Calculated properties

Compound	System	Functional	Remark	E<sub>a</sub>,app (from the gas-phase reactant) [eV]
reaction Ru(cymene)(tmm)* → Ru(CH2C(CH)CH2)(cymene)* + H* on Ru(0001) precovered with 7.5 NH per nm²	1.59 nm² cell, cymene: p-cymene, tmm: trimethylenemethane	optB88-vdW//rev-vdW-DF2	the same calculation in rev-vdW-DF2 missed its lab check on clean surfaces' barriers; the layer has a lower arrangement that the search missed; any barrier to entering the layer is left out	-0.21
the reaction CH3CH2I* → CH3CHI* + H* on Mo(110) precovered with 1.8 CH2CHCHCH2 per nm²	1.12 nm² cell	optB88-vdW//rev-vdW-DF2	the same calculation in rev-vdW-DF2 missed its lab check on clean surfaces' barriers; the layer has a lower arrangement that the search missed; any barrier to entering the layer is left out; only an estimate, as no saddle converged; a reactant or product has no intact minimum; further bonds break past the saddle	-1.06